formula & symmetry & system & theory & remark & result \\
\hline
1L MoS$_{2}$ covered by amorphous SiO$_{2}$ & - & Mo atom (bonded to 5 S at 2.36 to 2.37 Å; 2.4 Å from the defect's centre; 2.9 Å into the monolayer MoS2 from the other interface) at an S vacancy (charge +1; spin moment 1 μB; 1.5 Å into the monolayer MoS2 from the interface) in a stack & PBEsol ΔSCF on HSE06+D3(BJ) geometries & atoms' shifts narrowly missed their lab check; one small model of the interface; includes a wider rearrangement of the stack; atoms move off their sites & initial-state contribution to the Mo 3d core-level shift relative to the same atom without the defect 0.37 eV \\
second transition state in the aqueous oxidation of the Ge-Si bond of Ge(OH)2-Si on an edge of a ten-atom cage cut from silicon and capped with H, as on a (100) face, with Si elsewhere (a cluster model of SiGe) by HO2⁻ & - & 3 further explicit waters, etchant at 1 mol/L, multistep oxidation; at this point: Ge-O forms, Ge-Si breaks and O-O breaks & B3LYP-D4/C-PCM & - & length of the Ge–Si bond to the leaving group 2.821 Å; modulus of the imaginary frequency ω$_{i}$ 173 cm^-1; forming Ge–O bond distance 2.518 Å; forming bond–leaving group bond angle 37 degrees \\
aluminium arsenide & F$\bar{4}$3m & Zn_i at the 30° Al-core Shockley partial, Burgers vector 1/6⟨112⟩, line along ⟨110⟩, glide plane (111), core structure: glide set, with its core atoms paired along the line, one defect per 16.1 Å of line & DFT (r2SCAN) & this method missed its lab check in Si; includes the potential of a charged line, which depends on the cell & E$_{b}$ to the dislocation (E$_{b}$ > 0 attractive), E$_{F}$ − E$_{VBM}$ = 0.69 eV 1.12 eV; E$_{b}$ to the dislocation (E$_{b}$ > 0 attractive), E$_{F}$ − E$_{VBM}$ = 1.4 eV 0.94 eV \\
ZrB2 & P6/mmm & Ag migration by the vacancy mechanism, on Zr's site, paired with a vacancy of Zr & PBEsol on r2SCAN geometries & not checked against measurements; may not be converged with the cell's size & binding energy of the solute–vacancy pair (positive values mean binding) 0.06 eV \\